* germanium (space group Fd-3m) with a substitutional titanium concentration of 1.4×10²¹ atoms/cm³ (3.12 at.%), periodic charge-neutral doping, pristine r2SCAN lattice constants, SOC not included, using the L-valley conduction band edge: TASK on r2SCAN geometries (remark: not checked against measurements) host-band free-carrier density normalised to the dopant density 0.00
* InAlP2 (P-4m2) with Ge on 6.25% of the Al sites (6.8×10²⁰ cm⁻³), ordered alloy, periodic array of neutral dopants, at the undoped r2SCAN lattice, no spin-orbit coupling: DFT (r2SCAN) (remark: not checked against measurements; one dopant per cell can't show mixed charge states) host-band free-carrier density normalised to the dopant density 0.00